[DFT (r2SCAN)] BaScCo4P4 (barium scandium cobalt phosphide) in P4/mmm: permittivity at 633 nm (ε1) = 2.1, permittivity at 633 nm (ε2) = 11
[DFT (r2SCAN)] CaAg4In6 intermetallic in I-42m: volume = 24.1 Å³/atom
[r²SCAN+U] Mn3OF8 in Cc: elastic constant (C44) = 54.0 GPa, elastic constant (C55) = 53.2 GPa, elastic constant (C66) = 39.4 GPa, elastic constant (C15) = -21.1 GPa, elastic constant (C25) = 19.0 GPa, elastic constant (C35) = 5.2 GPa
[DFT (r2SCAN)] Ba2Mg4Sn3Bi intermetallic in P-4m2: volume = 30.0 Å³/atom
[DFT (r2SCAN)] Mg4PtAu3 intermetallic in P4/mmm: elastic constant (C11) = 113 GPa, elastic constant (C12) = 95.6 GPa, elastic constant (C13) = 92.7 GPa, elastic constant (C33) = 118 GPa, elastic constant (C44) = 62.2 GPa, elastic constant (C66) = 63.1 GPa
[DFT (r2SCAN)] YSc3Ni8 intermetallic in P3m1: width of hyperbolic range = 0.00 eV, mean interband ε2 from 800 to 2500 nm = 56
[r²SCAN+U] Ba3Fe2O8 in C2/m: shear modulus = 28.4 GPa, Young's modulus = 75.7 GPa, Poisson ratio = 0.33, density = 5.33 g/cm³, hydrostatic bulk modulus = 73.9 GPa, universal anisotropy index = 0.77
[r²SCAN+U] K3Cu2HgF9 (potassium copper mercury fluoride) in C2: computed band gap = 2.45 eV
[r²SCAN+U shifted to the HSE06 gap] Sr2MnTaO6 in C2/m: refractive index at 589 nm (along b) = 2.22, refractive index at 589 nm (at 41° from a) = 2.22, refractive index at 589 nm (at 21° from c) = 2.31
[r²SCAN+rVV10 shifted to the HSE06 gap] C8H10N4NiO6S2 in P-1: onset of direct absorption at 1 per μm = 3.84 eV, computed onset above band gap = 0.25 eV, onset of direct absorption at 10 per μm = 4.52 eV, direct absorption at 589 nm = 0.00 per μm, efficiency of an ideal solar cell 0.5 μm thick by direct absorption = 0.3 %
[r²SCAN+rVV10 shifted to the HSE06 gap] C8H9N3O2S2 in P-1: onset of direct absorption at 1 per μm = 3.66 eV, computed onset above band gap = 0.13 eV, onset of direct absorption at 10 per μm = 3.81 eV, direct absorption at 589 nm = 0.00 per μm, efficiency of an ideal solar cell 0.5 μm thick by direct absorption = 0.7 %
[r²SCAN+U] MoFeLaCaO6 in Pc: hole mass (along b) = 2.5 m_e, hole mass (at 3° from a) = 2.8 m_e, hole mass (at 3° from the normal to the ab plane) = 20 m_e